Calculated properties

[r²SCAN] Si in Fd-3m, interstitial Hf at the 90° Shockley partial, Burgers vector 1/6⟨112⟩, line along ⟨110⟩, glide plane (111), core structure: glide set, with the double-period reconstruction, one defect per 15.4 Å of line (remark: an electronic state is unsure): shortest bond length of Hf at the dislocation core in the +1 charge state = 2.57 Å, Löwdin atomic charge of Hf at the dislocation core (defect charge state +1) = 0.24 e, Hirshfeld magnetic moment of Hf at the dislocation core in charge state +1 = 0.30 μ_B, distance r from the core center, most stable site, charge state +1 = 1.8 Å, ΔV/V (Voronoi) of its most favorable site in the clean core (q = +1) = 3.1 %